{"compound": "Ir3Co4Pt", "space_group": "P4mm", "method": "DFT (PBEsol)", "remark": "without LO-TO splitting", "highest zone-center phonon [cm⁻¹]": 275}
{"compound": "Ta₄GaB", "space_group": "P4/mcc", "method": "PET-MAD-S 1.6 (machine-learned potential)", "remark": "without LO-TO splitting", "highest zone-center phonon [cm⁻¹]": 537}